Calculated properties

Task: estimate the r2SCAN result for Dy<sub>13</sub>Tl<sub>2</sub> (P-1).
Answer: density 9.12 g/cc and DOS at E<sub>F</sub> 0.84 per eV per atom

Task: estimate the HSE06 with spin-orbit coupling where it matters, at 300 K result for Cu2CdSiSe4 (Pmn21).
Answer: HSE06 hole DOS mass 0.74 m0

Task: estimate the RPBE result for MnCu<sub>4</sub>In (10-10) (P6<sub>3</sub>mc) (remark: on (10−10), next to Cu and Mn).
Answer: DFT-RPBE energy of side-by-side H<sub>2</sub> dissociation products -0.33 eV

Q: What does r²SCAN+rVV10 give for RhSb<sub>7</sub>Te<sub>16</sub>F<sub>48</sub> (P1)?
A: The density is 5.04 g/cc, the energy relative to competing phases is 126 meV/atom, the E<sub>coh</sub> is 3.44 eV per atom and the DOS at E<sub>F</sub> is 0.00 per eV per atom.